Simulation summary

Formula & System & Functional & Remark & Integrated spin density summed over all Cd sites [electrons] & Integrated spin density summed over all Ga sites [electrons] & Integrated spin density summed over all P sites [electrons] \\
\hline
cubic GaP & Va_P-Cd_Ga complex, net charge +1, electron spin 1/2, roughly Cs local symmetry & DD-PBE0 on HSE06 geometries & this charge is never the stable one & 0.13 & 0.61 & 0.27 \\